Calculated properties

Crystal; Case; Theory; Distance from the lead centre to a ligand fluorine atom [Å]; Minimum F-Pb-F angle [deg]; Widest F–Pb–F angle [deg]
gaseous PbF4⁻; doublet, anion of: lead tetrafluoride; ωB97X-D3(BJ); 2.116; 109; 110